Simulation summary

MoSe2, sheet by revPBE → average in-plane Young's modulus Y2D 96.11 N/m
InCl, sheet by r²SCAN → enthalpy of formation -0.9 eV per atom
Nb3VSe6 [P6322], +0.75% [1-100] uniaxial strain by GGA-PBEsol → mean ε_trans -0.176 %
GaP [I-4m2] by DFT-LDA → computed band gap 0.0 eV; vs lab value: GaP (sphalerite, F-43m): band gap 2.24 eV (298 K)
YLuSi2O7 [C2], +2.25% [010] uniaxial strain by GGA-PBE → strain energy per atom 2.356 meV atom⁻¹, tension-positive uniaxial stress 2.620 GPa
Cd2MgSSe2 [I-4m2] by GGA-PBE (remark: doubtful) → total (electronic + ionic) dielectric constant 9
TiWC [P3m1] by TPSS → density of states within about 0.2 eV of the Fermi energy 0.304 states/eV per atom, average vF 2.221 10⁵ m/s
CsPbCl3 [I4/mcm] by GLLB-SC → computed smallest direct gap 4.077 eV
ordered Ge0.25Si0.75O2 [C2/m], (001) biaxial strain, ε = -0.8% by rigid-ion Morse (force field) → mean atomic volume 9 Å³ per atom
TiSiO4 [P21], in the unit cell of GeSiO4 by GGA-PBE → directionally averaged hole effective mass (harmonic mean) 2.442 m0
ordered GaAs0.25P0.75 [P-43m] by GGA-PBE → me* 0.09 m0
BiNiO3 [P4mm] by GGA-PBE → enthalpy of formation -0.9 eV per atom